Computed values

| compound | space group | method | result |
|---|---|---|---|
| Sc4MgAg | P4/mmm, No. 123 | r²SCAN | occupation n_3d per Sc atom 1.9; barycentre of the filled part of the Sc 3d band referenced to the Fermi energy -0.99 eV; occupation n_4d per Ag atom 9.7; barycentre of the filled part of the Ag 4d band referenced to the Fermi energy -5.33 eV |
| Ta6NiRu | Pm-3, No. 200 | r²SCAN | reflectance at 450 nm 66 %; reflectance at 550 nm 66 %; reflectance at 633 nm 66 %; reflectance at 650 nm 65 % |
| Gd3(BO3)2F3 | C2/c, No. 15 | r²SCAN | atomic volume 11.6 Å3/atom |
| ordered Ta0.6Nb0.4 | I4/mmm, No. 139 | r²SCAN | wavelength at the reflectance minimum 570 nm; reflectance at the dip minimum 42 % |